Mg3ZnSTeSe2 (space group Amm2) | vdW-DF2 | incompressibility: 41 GPa
NaRuS3 (space group R-3) | MACE-MPA-0 (machine-learned potential) | incompressibility: 26 GPa
TaFeIrNi (space group Pmmm) | PBEsol | incompressibility: 268 GPa
Co2Cu4AgPt (space group Pmm2) | EAM (force field) | incompressibility: 136 GPa
Ir3Zn4 (space group R-3m) | HSE06 | incompressibility: 171 GPa
CdZn6S7 (space group R3m) | PET-OMat-S+D3(BJ) (machine-learned potential) | incompressibility: 72 GPa
Ca4Ga6O12S (space group I-43m) | SevenNet-l3i5+D3(BJ) (machine-learned potential) | incompressibility: 85 GPa
Mg6Te5Se (space group C2/m) | PBEsol | incompressibility: 52 GPa
Zr3CrIn2C2 (space group P3m1) | r2SCAN | incompressibility: 123 GPa
CrMoPt6 (space group P-6m2) | r2SCAN | incompressibility: 259 GPa
Mn3CoPt4 (space group C2/m) | PET-OMat-S (machine-learned potential) (remark: not the ground state) | incompressibility: 145 GPa
TiNbV2Pd12 (space group I4/mmm) | MACE-MPA-0 (machine-learned potential) | incompressibility: 180 GPa
CsBiS2 (space group R3m) | PBEsol | incompressibility: 40 GPa
Ta4V5 (space group P-3m1) | HSE06 (remark: doubtful: it relaxed to a cell whose proportions differ from the given one's by over 8%) | incompressibility: 199 GPa
BaMg2Cu3 (space group P4/mmm) | PET-OMat-S (machine-learned potential) | incompressibility: 45 GPa
CoPt (space group Pnma) | PBEsol | incompressibility: 252 GPa
VRuFe2 (space group P4/mmm) | PET-OMat-S (machine-learned potential) | incompressibility: 116 GPa
In3PAsSb (space group P3m1) | PET-OMAD-S+D3(BJ) (machine-learned potential) | incompressibility: 56 GPa
Nb2MoSi2 (space group P4/mbm) | HSE06 | incompressibility: 226 GPa
Mo2CrTaN4 (space group P-3m1), on the lattice of Mo2CrRuN4 | PBEsol | incompressibility: 415 GPa
Zn2Al (space group Immm) | PET-MAD-S 1.6 (machine-learned potential) | incompressibility: 68 GPa
Sr4Pd2Au (space group R3m), R3m atomic arrangement with 75% mixed pairs | PET-OMat-S (machine-learned potential) | incompressibility: 31 GPa
ULa2O6 (space group P-3m1) | PBEsol | incompressibility: 144 GPa
VCr2GaB4 (space group Pmmm) | r2SCAN | incompressibility: 258 GPa
Pd5Sn (space group Pmmn) | PBEsol | incompressibility: 189 GPa
SrTaNO2 (space group P4mm) | SevenNet-l3i5 (machine-learned potential) | incompressibility: 134 GPa
Sc4SnAsTe2 (space group P2/m), with the lattice vectors of Sc4GeAsTe2 | r2SCAN | incompressibility: 86 GPa
PbPtO3 (space group Cmcm) | PBEsol (remark: doubtful: two programs disagree under PBEsol) | incompressibility: 129 GPa
Rh5CuAl6 (space group Cmmm) | PBEsol | incompressibility: 197 GPa
Hg2Zn3SSe4 (space group R3m) | Stillinger-Weber (force field) | incompressibility: 64 GPa
AgCu (space group R-3m) | MACE-MPA-0 (machine-learned potential) | incompressibility: 103 GPa
MnRuPt6 (space group Fm-3m) | SevenNet-l3i5 (machine-learned potential) | incompressibility: 246 GPa